Simulation summary

Q: What does r²SCAN+U give for Fe2O16P4Pb3 [No. 14]?
A: The bulk modulus divided by modulus of rigidity is 2.05, the speed of sound (longitudinal) is 5.02 km s⁻¹, the v_t is 2.73 km s⁻¹, the v_m is 3.05 km s⁻¹, the Debye temperature is 379 K and the amorphous limit of the lattice thermal conductivity is 1.0 W m⁻¹ K⁻¹.

Q: What does r²SCAN give for Ca3Cu4Sn7 [C2/m]?
A: The density of states at the Fermi level with spin-orbit coupling is 0.29 per eV per atom.